Calculations on Pb3Hg3SeTe2S3 [Cm] with GGA-PBEsol yield a mean electron effective mass of 0.18 m_e.

With HLE17, we obtain for Ag2ZnBr4 [P-42m] a mean electron effective mass of 0.39 m_e.

With r2SCAN+D3(BJ), we obtain for ordered HfSe$_{0.5}$S$_{1.5}$ [Pm] a mean electron effective mass of 0.51 m_e.

Calculations on TlAuI$_{6}$ [C2/m] with r2SCAN+SOC yield a mean electron effective mass of 0.31 m_e.

Calculations on a sheet of GaCl [C2/m] (4 layers) with r2SCAN+D4 yield a mean electron effective mass of 0.50 m_e.

Calculations on ordered HfS$_{0.5}$Se$_{1.5}$ [P2/m] with r2SCAN+D3(BJ) yield a mean electron effective mass of 0.49 m_e.

With HSE, we obtain for CuHg$_{2}$AlSe$_{4}$ [I$\bar{4}$] a mean electron effective mass of 0.08 m_e.

With r²SCAN, we obtain for ordered Hg$_{0.5}$Zn$_{0.5}$S [Cm] a mean electron effective mass of 0.11 m_e.